Calculated properties

AgPd$_2$Zn in P4/mmm, initial space group Cmmm; r2SCAN; mean density of states in a window of roughly ±0.2 eV centred on E$_F$ 0.190 states/eV per atom; mean Fermi speed 7.729 10⁵ m/s; Voigt–Reuss–Hill shear modulus 33.07 GPa; Young's modulus E in the Hill approximation 92.32 GPa; total-energy difference E − E_Fm$\bar{3}$m 11.00 meV/atom; isotropic Poisson ratio (VRH) 0.396
V5CoSi2 in P-4m2; PBEsol; mean density of states in a window of roughly ±0.2 eV centred on E$_F$ 0.780 states/eV per atom; Voigt–Reuss–Hill shear modulus 121.0 GPa; Young's modulus E in the Hill approximation 306.6 GPa; C$_{11}$ 364.1 GPa; C$_{12}$ 158.2 GPa; C$_{13}$ 118.2 GPa
rutile RuO$_2$, shear strain of +1.5% between the [110] and [001] directions; TPSS; mean density of states in a window of roughly ±0.2 eV centred on E$_F$ 0.535 states/eV per atom
BaSnCu2P2 in P-3m1; HSE06; mean density of states in a window of roughly ±0.2 eV centred on E$_F$ 0.156 states/eV per atom
hexagonal epsilon-NbN, under 1.5 GPa; PBEsol; mean density of states in a window of roughly ±0.2 eV centred on E$_F$ 0.561 states/eV per atom
PuOs$_2$Si$_2$ in I4/mmm; HSE06; mean density of states in a window of roughly ±0.2 eV centred on E$_F$ 0.377 states/eV per atom; spin polarisation in the vicinity of the Fermi level -2.22 %; maximum site-projected spin moment 4.857 Bohr magnetons
TaV$_2$S$_3$Se$_3$ in Cm, cell parameters taken from TaMo$_2$S$_3$Se$_3$; r²SCAN+D3(BJ); mean density of states in a window of roughly ±0.2 eV centred on E$_F$ 0.170 states/eV per atom; spin polarisation in the vicinity of the Fermi level -52.07 %; maximum site-projected spin moment 1.248 Bohr magnetons
NbIrCu$_4$ in F$\bar{4}$3m; PBEsol; mean density of states in a window of roughly ±0.2 eV centred on E$_F$ 0.238 states/eV per atom; Voigt–Reuss–Hill shear modulus 98.73 GPa; Young's modulus E in the Hill approximation 258.9 GPa; C$_{11}$ 378.1 GPa; C$_{12}$ 153.2 GPa; C$_{44}$ 90.50 GPa
Ga$_5$N$_4$Sb in R3m, (0001) plane strained biaxially by +1%, remaining dimensions unchanged; rev-vdW-DF2; mean density of states in a window of roughly ±0.2 eV centred on E$_F$ 0.133 states/eV per atom; strain energy per atom 2.693 meV/atom; direction-averaged in-plane stress σ$_{ip}$ (positive for tension) 2.986 GPa
FePdAs in P4/nmm; rVV10; mean density of states in a window of roughly ±0.2 eV centred on E$_F$ 0.793 states/eV per atom; spin polarisation in the vicinity of the Fermi level -76.55 %; Voigt–Reuss–Hill shear modulus 29.07 GPa; Young's modulus E in the Hill approximation 81.83 GPa; C$_{11}$ 194.9 GPa; C$_{12}$ 109.3 GPa
CsTiI$_3$ in P6$_3$/mmc, (10$\bar{1}$0) plane strained biaxially by +2%, remaining dimensions unchanged; MS-PBEl; mean density of states in a window of roughly ±0.2 eV centred on E$_F$ 0.878 states/eV per atom; spin polarisation in the vicinity of the Fermi level 100 %; maximum site-projected spin moment 1.564 Bohr magnetons
HfPd$_8$ in I4/mmm, uniaxial [001] strain of +3%, laterally clamped; WC; mean density of states in a window of roughly ±0.2 eV centred on E$_F$ 0.993 states/eV per atom